| crystal | space group | method | remark | result |
|---|---|---|---|---|
| orthorhombic sodium aluminum tetrafluoride (NaAlF4) | Cmcm, no. 63 | r2SCAN meta-GGA | - | shear modulus G 44.7 GPa; elastic modulus 112 GPa; Poisson's coefficient ν 0.25; ρ_calc 2.95 g/cm3; incompressibility K 70.8 GPa; elastic anisotropy index Aᵁ 0.62 |
| C16H6O10V2 | I4122 | r²SCAN+rVV10 | - | c-axis electron effective mass 0.43 mₑ |
| triclinic samarium pyrosilicate (Sm2Si2O7) | P-1, no. 2 | HSE06 hybrid DFT | 4f levels left out | theoretical direct band gap 6.97 eV |
| monoclinic Mg3HfTi2N6 | C2/m, no. 12 | r²SCAN+SOC | - | VB spin splitting 0.00 meV; valence-band spin-splitting constant 0.00 eV Å; SOC-induced conduction-band spin splitting 0.00 meV; conduction-band spin-splitting coefficient α 0.00 eV Å |
| monoclinic Mn2Sn3O8 | C2/m, no. 12 | r²SCAN+U | - | ⟨V_Bader⟩(Mn) 11.9 Å^3; ⟨V_Bader⟩(Sn) 10.1 Å^3; ⟨V_Bader⟩(O) 14.4 Å^3 |
| LiFe(AsO4)(OH) | P-1 | r²SCAN+U | - | C11 150 GPa; C12 48.5 GPa; C13 37.2 GPa; C22 180 GPa; C23 60.4 GPa; C33 133 GPa |
| Ge2O3(SO4) | Pmn21 | r²SCAN+rVV10 | - | 4s orbital population per Ge atom (occupied states) 0.5; DOS-weighted average of E − E_VBM over occupied Ge 4s states -8.01 eV; 4p orbital population per Ge atom (occupied states) 1.0; DOS-weighted average of E − E_VBM over occupied Ge 4p states -4.58 eV; 3p orbital population per S atom (occupied states) 1.3; DOS-weighted average of E − E_VBM over occupied S 3p states -5.84 eV |
| monoclinic NdAlGe2O7 | P21/c, no. 14 | r2SCAN meta-GGA | - | average Bader charge of Nd 2.31 e; average Bader charge of Al 2.59 e; average Bader charge of Ge 2.49 e; average Bader charge of O -1.41 e |
| hexagonal Pd2ZrSn | P63/mmc, no. 194 | r2SCAN meta-GGA | - | average Bader charge of Pd -1.00 e; average Bader charge of Zr 1.74 e; average Bader charge of Sn 0.26 e |
| orthorhombic CoCrF5 | Immm, no. 71 | r²SCAN+U | - | ⟨V_Bader⟩(Co) 10.3 Å^3; ⟨V_Bader⟩(Cr) 7.3 Å^3; ⟨V_Bader⟩(F) 14.2 Å^3 |
| monoclinic CH6N8O5 | P21/m, no. 11 | r²SCAN+rVV10 | - | E_above_hull 498 meV per atom; atomisation energy per atom 3.93 eV/atom; ρ_calc 1.84 g/cm3 |
| tetragonal LaIrGa2Al4 | P4/mmm, no. 123 | r2SCAN meta-GGA | - | 4s orbital population per Ga atom (occupied states) 1.0; occupied Ga 4s band center relative to the Fermi level -6.86 eV; 4p orbital population per Ga atom (occupied states) 2.3; occupied Ga 4p band center relative to the Fermi level -2.88 eV; 3p orbital population per Al atom (occupied states) 2.0; occupied Al 3p band center relative to the Fermi level -3.77 eV |
| monoclinic Ca3AuGe3 | C2/m, no. 12 | r2SCAN meta-GGA | - | unscreened Drude plasma frequency ħω_p 2.67 eV; smallest eigenvalue of the unscreened plasma frequency tensor 1.56 eV; energy of the lowest plasmon mode 13.55 eV; solar absorptance of an opaque sample 56 %; visible light transmission (VLT) through a 10 nm film 26 %; bandwidth of hyperbolic dispersion 0.25 eV |
| monoclinic Cs3CuHg2F9 | C2/m, no. 12 | r2SCAN meta-GGA | - | distance between the nearest copper and fluorine atoms 1.90 Å; distance between the nearest mercury and fluorine atoms 2.27 Å; distance between the nearest cesium and fluorine atoms 3.11 Å |
| Tc2H | P-3m1 | r2SCAN meta-GGA | - | average Bader charge of Tc 0.17 e; average Bader charge of H -0.35 e |
| monoclinic Ag2HgGeTeSe3 | Cm, no. 8 | r²SCAN+rVV10 | - | incompressibility 38 GPa |
| Ca5Zn | P4/mmm | r2SCAN meta-GGA | - | spectral reflectance R(λ) at 450 nm 51 %; spectral reflectance R(λ) at 550 nm 75 %; spectral reflectance R(λ) at 633 nm 77 %; spectral reflectance R(λ) at 650 nm 77 % |
| trigonal BaLaCu2Si2 | P-3m1, no. 164 | r2SCAN meta-GGA | - | ⟨V_Bader⟩(Ba) 27.9 Å^3; ⟨V_Bader⟩(La) 22.3 Å^3; ⟨V_Bader⟩(Cu) 19.2 Å^3; ⟨V_Bader⟩(Si) 25.8 Å^3 |
| MnRe2O8 | C2/m | r²SCAN+U+rVV10 | - | average manganese spin moment with its induced spin polarisation included 5 μB |
| tetragonal CsAuC2 | P4/mmm, no. 123 | r2SCAN meta-GGA | - | distance between nearest carbon atoms 1.24 Å; distance between the nearest gold and carbon atoms 1.98 Å; distance between the nearest cesium and carbon atoms 3.44 Å |
| Tl2ZnBr3Cl | P21/m | r²SCAN+rVV10 | - | E(VB) − E(VB−1) 0.15 eV |
| orthorhombic La2Pd5Cu5 | Pmmm, no. 47 | r2SCAN meta-GGA | - | unscreened Drude plasma frequency ħω_p 4.30 eV; smallest eigenvalue of the unscreened plasma frequency tensor 3.24 eV; energy of the lowest plasmon mode 8.48 eV; localised surface plasmon Q factor (−ε1/ε2) for 633 nm light 0.14; solar absorptance of an opaque sample 40 %; visible light transmission (VLT) through a 10 nm film 21 % |
| hexagonal Rb2CdZnP2 | P-6m2, no. 187 | r²SCAN+rVV10 | - | average electron effective mass 0.12 mₑ |
| orthorhombic MnAlP | Pnma, no. 62 | r2SCAN meta-GGA | - | average imaginary part of the interband relative permittivity (800–2500 nm) 27 |
| orthorhombic CsLiCu2Cl4 | I222, no. 23 | r²SCAN+rVV10 | - | hole effective mass along [010] 1.6 mₑ; mh* (∥ c) 1.7 mₑ; a-axis hole mass mh,a 2.7 mₑ |
| tetragonal SrCa4Zn5 | P4/mmm, no. 123 | r2SCAN meta-GGA | - | C11 56.6 GPa; C12 23.6 GPa; C13 23.5 GPa; C33 57.2 GPa; C44 29.8 GPa; C66 31.9 GPa |
| triclinic PdNF | P-1, no. 2 | HSE06 hybrid DFT | - | theoretical energy band gap 0.57 eV |
| trigonal RbAl(SeO4)2 | P-3m1, no. 164 | r²SCAN shifted to the HSE06 gap | - | refractive index at 589 nm (E ⊥ c) 1.62; c-axis refractive index at 589 nm 1.61 |
| tetragonal LaPd5Al2 | I4/mmm, no. 139 | r2SCAN meta-GGA | - | volume 16.5 Å³/atom |
| orthorhombic Ag5(PO4)F2 | Amm2, no. 38 | r²SCAN shifted to the HSE06 gap | - | a-axis refractive index at 589 nm 2.02; refractive index nb at 589 nm 2.04; c-axis refractive index at 589 nm 2.06 |
| monoclinic KRh2O4 | Pm, no. 6 | r2SCAN meta-GGA | - | spin polarisation of the current 8 % |
| orthorhombic La2Pt2Si | Immm, no. 71 | r2SCAN meta-GGA | - | 5d orbital population per La atom (occupied states) 2.1; occupied La 5d band center relative to the Fermi level -2.77 eV; 4f orbital population per La atom (occupied states) 0.2; occupied La 4f band center relative to the Fermi level -2.24 eV; 5d orbital population per Pt atom (occupied states) 8.9; occupied Pt 5d band center relative to the Fermi level -3.80 eV |